DFT results

When a complex of an oxygen vacancy defect and a magnesium-on-titanium substitution (v_O–Mg_Ti) in rutile (TiO2) (charge -1, spin 1/2, about C1 symmetry, nucleus: Ti with 6 O at 1.92 to 2.00 Å, 3.58 Å from the atom with the most spin, mean of 2 alike) is calculated with hybrid DFT (HSE06) (remark: hardly checked against measurements for such a metal; much of the isotropic part may be the PAW potential's error; the orbital term is left out, and may be large), the principal value of A(⁴⁷Ti) with the smallest magnitude is -1.79 MHz, the intermediate-magnitude principal value of the ⁴⁷Ti hyperfine tensor is -2.06 MHz, the ⁴⁷Ti hyperfine matrix eigenvalue with the largest absolute value is -3.06 MHz and the core-polarization contribution to the ⁴⁷Ti isotropic hyperfine coupling is 1.00 MHz. We ran hybrid DFT (HSE06) on a complex of a titanium-on-zirconium substitution and a gallium-on-zirconium substitution (Ti_Zr–Ga_Zr) in m-ZrO2 (charge 0, spin 1/2, about C1 symmetry, nucleus: Ti with 7 O at 1.85 to 2.48 Å, part of the defect, 1.96 Å from the atom with the most spin) (remark: transition-metal guests' couplings missed their lab check; a lower, rearranged state exists; much of the isotropic part may be the PAW potential's error; the orbital term is left out, and may be large) and found that its principal value of A(⁴⁷Ti) with the smallest magnitude is 4.31 MHz, its intermediate-magnitude principal value of the ⁴⁷Ti hyperfine tensor is 4.62 MHz, its ⁴⁷Ti hyperfine matrix eigenvalue with the largest absolute value is 5.10 MHz and its core-polarization contribution to the ⁴⁷Ti isotropic hyperfine coupling is -1.96 MHz.